Computed values

In experiments on RuSi (cubic, T^4, P213), the density is 8.3 g/cm³. When RuSi in Immm is calculated with DFT (PBEsol), the cell length a is 2.914 angstrom, the cell length b is 4.986 angstrom, the lattice parameter c is 7.244 angstrom, the ρ_calc is 8.151 g/cm^3 and the mean nearest-neighbor separation is 2.425 angstrom.
When MgCdZnSeS₂ in C2, monoclinic is calculated with r2SCAN meta-GGA, the cell volume per atom is 24 Å³ per atom.
When HfTaN₂ in P6₃/mmc, hexagonal is calculated with PET-MAD-S 1.6 (machine-learned potential), the E_f is -1.6 eV/atom.
We ran optB88-vdW on CoPdAgIn in Pmmm (remark: doubtful: it relaxed to a cell whose proportions differ from the given one's by over 8%) and found that its electronic DOS in a window of about ±0.2 eV centered on the Fermi energy is 0.941 states/eV per atom, its average band velocity magnitude at E_F is 1.884 10⁵ m/s, its spin polarization near the Fermi level is -72.36 % and its largest on-site spin moment is 1.205 μ_B.